* zinc-blende AlN: MEAM (force field) bulk modulus B 239 GPa; vs measured: AlN (hexagonal, P63mc): bulk modulus = 207.9 GPa
* SnSiGeO6 [P1], under biaxial strain of -4.5% in the (001) plane: DFT-r2SCAN largest Ge–ligand distance in the first coordination shell 1.753 Å, perpendicular strain ε⊥ along the (001) normal 2.347 %
* Na4AuTl3 [P-4m2]: PET-OMAD-S (machine-learned potential) E_form -0.15 eV per atom
* ScOBiS2 [P4/nmm]: MACE-MPA-0+D3(BJ) (machine-learned potential) (remark: doubtful: the cell is unstable against strain in DFT) elastic constant C44 4.47 GPa, Poisson's ratio νH in the Hill approximation 0.376
* MgHg3S3Se [R3m]: PET-OMat-S (machine-learned potential) bulk modulus B 48 GPa
* MoPt [P-6m2], under biaxial strain of -1% in the (0001) plane: DFT-PBEsol atomic volume 14.8 Å^3/atom
* Ni2Cu3Al3 [P4mm]: DFT-PBE (remark: doubtful: it includes the strain energy of another functional's geometry) E_form -0.21 eV per atom
* ZrTiN2O [Cc], under biaxial strain of -1% in the (001) plane: HSE06+D3(BJ)-ATM computed band-gap energy 2.78 eV
* BiF3 [Fm-3m], started as Fm-3m: r2SCAN+D3(BJ) (remark: doubtful: it includes the strain energy of another functional's geometry) E_form -2.45 eV per atom; vs measured: formation enthalpy = -904 kJ/mol (cubic)
* SnGe4SiN8 [C2/m], under biaxial strain of +1.2% in the (010) plane: DFT-PBE conduction-band effective mass 0.17 m_e
* In7AlN8 [Cm]: DFT-r2SCAN atomic volume 14.8 Å^3/atom
* Mg2Pb3Se5 [I4/mmm], +1.6% [100] uniaxial strain, lateral dimensions fixed: optB88-vdW conduction-band effective mass 0.22 m_e
* Hf2ZrS6, 2D sheet, ε_biax = +1% in plane: rev-vdW-DF2 (remark: doubtful) conduction-band effective mass 0.48 m_e
* Pb5S2Se2Te [R-3m]: DFT-PBEsol E_form -0.50 eV per atom
* Cr8Fe15C6 [Fm-3m]: DFT-PBE atomic volume 9.8 Å^3/atom
* Zn5S4Se [R3m], -0.75% axial strain in the [11-20] direction: DFT-PBE atomic volume 20.8 Å^3/atom
* MgCdZn2O4 [Amm2], +2.4% biaxial strain in the (001) plane, other dimensions held: MS2 conduction-band effective mass 0.17 m_e
* TaNbN2 [P3m1], +1% axial strain in the [11-20] direction: DFT-PBEsol average Poisson strain -0.241 %
* Ge3Si [R3m], +2.4% (11-20) biaxial strain, out-of-plane dimension fixed: SevenNet-0 (machine-learned potential) (remark: without LO-TO splitting) top zone-centre optical mode 311 cm⁻¹
* dhcp Al, initial space group P63/mmc: EAM (force field) G_Hill 26.01 GPa, VRH Young's modulus 69.66 GPa, elastic constant C11 130.0 GPa, elastic constant C12 61.44 GPa, elastic constant C13 48.66 GPa, elastic constant C33 88.26 GPa; vs measured: Al (Fm-3m): shear modulus = 26 GPa (typical value), Young's modulus = 69 GPa (wire)
* Ba2InVO6 [P4/mmm]: PET-OMAD-S (machine-learned potential) elastic constant C44 72.68 GPa
* ScSbSe2Te [R3m], +0.75% axial strain in the [1-100] direction: r2SCAN+rVV10 conduction-band effective mass 0.66 m_e
* ScInN2 [R-3m], +2% (10-10) biaxial strain, out-of-plane dimension fixed: MACE-MPA-0 (machine-learned potential) strain energy Es 10.34 meV per atom, mean in-plane stress σ∥ (positive = tensile) 6.444 GPa
* CuInHfTiO6 [R3]: DFT-PBE theoretical density 6.855 g/cm³, mean NN distance 1.997 Å, unit cell dimension a 5.312 Å, c 14.89 Å, average distance from the In site to its 6 nearest neighbors 2.224 Å